With r²SCAN, we obtain for the neutral S self-interstitial (S_i) in SnPtSSe3 (P3m1) (pure-element reservoirs, 24-atom supercell) (remark: doubtful: it includes the strain energy of another functional's geometry) a formation enthalpy of 2.2 eV.
Calculations on Ni-site Ag (Ag_Ni) (site 4 of 6) in ordered NiGe0.125Si0.875 (Cm) (dopant: Ag, 12.5%) with SCAN yield a N(E) within ~0.4 eV of EF of 0.311 states/eV per atom.
With MACE-MPA-0 (machine-learned potential), we obtain for a (11-20)-oriented surface of KScO2 (R-3m) (4.8 Å thick) a surface energy σ of 1.1 J m-2.
With GGA-PBE, we obtain for a (110)-oriented surface of B2 CsI (6.6 Å thick) a mean nearest-neighbor separation of 3.935 Å, a separation of the film's two opposite outermost atomic planes of 3.282 Å and a smallest interatomic separation of 3.935 Å.